[RPBE//r2SCAN+rVV10] bare TiN(100), reaction Hf(NMe2)3* → Hf(NMe2)2* + NMe2* (further dissociation; following Hf(NMe2)4 → Hf(NMe2)3* + NMe2*; the grafted Hf is bonded to one N of the surface), 1.16 nm² cell (remark: not checked against measurements; its electronic state is in doubt; other bonds change too): backward reaction barrier = 0.52 eV